Calculated properties

| Crystal | Space group | Case | Theory | Remark | Result |
|---|---|---|---|---|---|
| ordered In0.8Ga0.2N | I-4, tetragonal | - | WC | doubtful: it includes the strain energy of another functional's geometry | energy of formation -0.11 eV per atom |
| Ga2Ca2O5 | Ima2, orthorhombic | +2% (001) biaxial strain | r2SCAN | - | energy relative to the unstrained cell 8.205 meV/atom; mean in-plane stress, positive in tension 5.510 GPa |
| TiMoFe | Imma | on the lattice of ScMoFe | PBEsol | - | density of states within about 0.2 eV of the Fermi level 1.274 states/eV per atom; spin polarisation near the Fermi level -1.83 %; largest spin moment on one atom 0.857 μB |
| ordered Cs0.25Rb0.25K0.5SrBi | I4mm, tetragonal | +0.8% (001) biaxial strain | PBEsol | - | mean electron mass 0.16 electron masses |